Calculated properties

| Crystal | Space group | System | Functional | Remark | Result |
|---|---|---|---|---|---|
| rhombohedral LAO | - | arsenic-on-lanthanum substitution | r2SCAN with HSE06 band edges | such peaks were too low in GaN | PL band maximum ħω_max for radiative capture of a VBM hole in charge state -1 2.43 eV |
| InAl3As4 | P-43m | interstitial Mo, an ordered alloy | r2SCAN with HSE06 band edges | a lower state may be missing; such peaks were too low in GaN | emission peak energy for radiative electron capture in charge state +1 0.94 eV |
| MgZnSe2 | P-4m2 | Co on Zn's site, an ordered alloy | r2SCAN+rVV10 with HSE06 band edges | such peaks were too low in GaN; this method missed its lab check on levels | PL band maximum ħω_max for radiative capture of a VBM hole in charge state -1 2.43 eV |
| zinc blende ZnS | - | tin-on-sulfur substitution | r2SCAN with HSE06 band edges | such peaks were too low in GaN | emission peak energy for radiative electron capture in charge state +1 1.29 eV |
| normal spinel magnesium aluminate | - | lithium-on-aluminum substitution | r2SCAN with HSE06 band edges + a polaron self-interaction correction | such peaks were too low in GaN | emission peak energy for radiative electron capture in charge state -1 3.09 eV |
| Al₃GaP₄ | P4̄3m, no. 215 | niobium-on-aluminum substitution, alloy with an ordered atomic arrangement | r2SCAN with HSE06 band edges | such peaks were too low in GaN | emission peak energy for radiative electron capture in charge state +1 1.14 eV |